Computed values

the 4H-SiC/a-Ta0.6Ti0.4O1.97N0.22 interface was studied in r²SCAN with hybrid band edges (remark: a learned potential made the glass; this method failed a lab check: barrier for electrons), where its conduction band offset (Ta0.6Ti0.4O1.97N0.22 minus 4H-SiC) equals -0.099 eV.
a W/H-terminated diamond (111) Schottky contact was studied in r²SCAN with HSE06 band edges (remark: this method failed its lab check), where its Schottky barrier to the conduction band equals 4.78 eV and its Schottky barrier to the valence band equals 0.52 eV.